First-principles data

Calculations on orthorhombic LaCuSnSeS$_2$ (Cmcm) with r2SCAN meta-GGA yield an E$_g$ (r2SCAN, no SOC) of 1.52 eV. Calculations on triclinic C$_{18}$H$_{18}$N$_4$O$_6$ (P1) with r2SCAN meta-GGA yield an E$_g$ (r2SCAN, no SOC) of 1.74 eV. With r2SCAN meta-GGA, we obtain for HgCdCl2 (R-3m) an E$_g$ (r2SCAN, no SOC) of 1.54 eV. With r2SCAN meta-GGA, we obtain for orthorhombic Rb$_3$OCl (Pnma) an E$_g$ (r2SCAN, no SOC) of 1.92 eV. Calculations on rhombohedral barium strontium chromium oxide BaSrCr$_2$O$_8$ (R$\bar{3}$) with r2SCAN meta-GGA yield an E$_g$ (r2SCAN, no SOC) of 3.41 eV. Calculations on I2 K2 Mo1 O12 U1 (P2₁/c) with r2SCAN meta-GGA yield an E$_g$ (r2SCAN, no SOC) of 2.44 eV. Calculations on SrZnZr2N4 (Cmcm) with r2SCAN meta-GGA yield an E$_g$ (r2SCAN, no SOC) of 0.86 eV. Calculations on orthorhombic CsInSiO$_4$ (Imm2) with r2SCAN meta-GGA yield an E$_g$ (r2SCAN, no SOC) of 3.33 eV. Calculations on triclinic SrSbF$_7$ (P$\bar{1}$) with r2SCAN meta-GGA yield an E$_g$ (r2SCAN, no SOC) of 4.87 eV. Calculations on rhombohedral cesium beryllium antimonide Cs$_4$BeSb$_2$ (R$\bar{3}$m) with r2SCAN meta-GGA yield an E$_g$ (r2SCAN, no SOC) of 1.52 eV. Calculations on hexagonal sodium gallium germanide NaGaGe (P6$_3$/mmc) with r2SCAN meta-GGA yield an E$_g$ (r2SCAN, no SOC) of 0.51 eV. Calculations on Rb2KSbS4 (I-42m) with r2SCAN meta-GGA yield an E$_g$ (r2SCAN, no SOC) of 2.66 eV. With r2SCAN meta-GGA, we obtain for rhombohedral TlPb$_4$Sb$_3$O$_{13}$ (R3m) an E$_g$ (r2SCAN, no SOC) of 1.70 eV. Calculations on C12H8Cu2N4S3 (P2/c) with r2SCAN meta-GGA yield an E$_g$ (r2SCAN, no SOC) of 1.42 eV. With r2SCAN meta-GGA, we obtain for monoclinic GaHSe (Cm) an E$_g$ (r2SCAN, no SOC) of 2.43 eV. With r2SCAN meta-GGA, we obtain for rhombohedral lanthanum magnesium phosphide LaMg$_3$P$_3$ (R$\bar{3}$) an E$_g$ (r2SCAN, no SOC) of 1.56 eV. With r2SCAN meta-GGA, we obtain for triclinic C$_{16}$H$_{15}$N$_3$O$_4$ (P$\bar{1}$) an E$_g$ (r2SCAN, no SOC) of 2.46 eV. With r2SCAN meta-GGA, we obtain for monoclinic Li$_5$GeP$_3$ (P2$_1$/c) an E$_g$ (r2SCAN, no SOC) of 1.16 eV. Calculations on tetragonal Li$_2$AgPO$_4$ (I$\bar{4}$2m) with r2SCAN meta-GGA yield an E$_g$ (r2SCAN, no SOC) of 2.68 eV. Calculations on monoclinic KTlSiS$_3$ (C2/m) with r2SCAN meta-GGA yield an E$_g$ (r2SCAN, no SOC) of 2.54 eV. With r2SCAN meta-GGA, we obtain for C22H12Cl2N2O (P-1) an E$_g$ (r2SCAN, no SOC) of 2.19 eV. With r2SCAN meta-GGA, we obtain for trigonal thallium mercury zinc fluoride Tl$_3$HgZn$_2$F$_9$ (P$\bar{3}$m1) an E$_g$ (r2SCAN, no SOC) of 3.59 eV. With r2SCAN meta-GGA, we obtain for trigonal Ba$_3$TeS$_2$ (P$\bar{3}$m1) an E$_g$ (r2SCAN, no SOC) of 1.87 eV. Calculations on CeSe₂S (P2₁/m) with r2SCAN meta-GGA yield an E$_g$ (r2SCAN, no SOC) of 0.75 eV.